Simulation summary

At the r2SCAN+rVV10 level, a top Hf atom (originally bonded to 6 O) carrying 3 Me2amd (the surface has 3 H on its O atoms; Me2amd = N,N'-dimethylacetamidinate) on clean m-HfO2(-111) (surface area of 1.31 nm² per cell) (remark: a state may be metastable; crowded by its periodic images) shows an atomic charge of Hf from Bader analysis of 2.67 e, a total Bader charge of the ligands of -1.95 e, an outward relaxation of the Hf atom of 1.65 Å, a shortest Hf–surface bond length of 2.00 Å and a residual coordination number of the Hf atom to the surface of 3.

At the DFT-r2SCAN level, substitutional Hf on the Ga site in β-Ga2O3 (at the 4i position with 6 O nearest neighbours at 2.00 Å on average) shows a QTAIM charge of the Hf atom with the defect in the +1 charge state of 2.74 e.

According to r2SCAN+rVV10, the added Hf atom (originally bonded to 6 F) carrying 1 H (the surface has 1 F fewer) on HfF4(100) with a single extra HfF4 formula unit (surface area of 1.52 nm² per cell) has an atomic charge of Hf from Bader analysis of 2.84 e, an outward relaxation of the Hf atom of -0.50 Å, a shortest Hf–surface bond length of 1.97 Å and a residual coordination number of the Hf atom to the surface of 4.

According to r2SCAN+rVV10, a top Hf atom (originally bonded to 6 F) carrying 1 hfac (the surface has 1 F fewer) on amorphous HfOF2 (1.39 nm² cell) (remark: a state may be metastable; one site of one small amorphous model) has an atomic charge of Hf from Bader analysis of 2.90 e, a total Bader charge of the ligands of -0.64 e, an outward relaxation of the Hf atom of 0.11 Å, a shortest Hf–surface bond length of 2.05 Å and a residual coordination number of the Hf atom to the surface of 5.

At the r2SCAN+rVV10 level, a top Hf atom (originally bonded to 6 O) carrying 2 dmae (the surface has 2 H on its O atoms; dmae = 2-dimethylaminoethoxide) on clean m-HfO2(-111) (surface area of 1.31 nm² per cell) (remark: a state may be metastable; crowded by its periodic images) shows an atomic charge of Hf from Bader analysis of 2.75 e, a total Bader charge of the ligands of -1.27 e, an outward relaxation of the Hf atom of 0.14 Å, a shortest Hf–surface bond length of 2.11 Å and a residual coordination number of the Hf atom to the surface of 5.

At the r2SCAN+rVV10 level, a top Hf atom (originally bonded to 6 F) carrying 1 I (the surface has 1 F fewer) on (100) facet of HfF4 (surface area of 1.52 nm² per cell) shows an atomic charge of Hf from Bader analysis of 2.74 e, an outward relaxation of the Hf atom of 0.01 Å, a shortest Hf–surface bond length of 2.00 Å and a residual coordination number of the Hf atom to the surface of 5.

At the r2SCAN+rVV10 level, substitutional Hf on the Mo site in 2H-MoSe2 (remark: this charge state isn't settled) shows a QTAIM charge of the Hf atom with the defect in the 0 charge state of 1.84 e.

At the r2SCAN+rVV10 level, substitutional Hf on the In site in zinc-blende InAs shows a QTAIM charge of the Hf atom with the defect in the +1 charge state of 1.84 e.